crystal & space group & system & functional & volume [Å³ per atom] \\
\hline
Ga2PAs & Pmn21 & +2.4% uniaxial strain along [010] & PBEsol & 21.6 \\
tetragonal cesium barium tin iodide (Cs2BaSnI6) & #83 & under biaxial strain of -0.5% in the (001) plane & PBEsol & 49.4 \\
hexagonal tin molybdenum sulfide (SnMoS4) & #187 & - & r2SCAN+rVV10 & 20.2 \\
trigonal tin rhenium selenide (SnReSe4) & #156 & - & rev-vdW-DF2 & 23.5 \\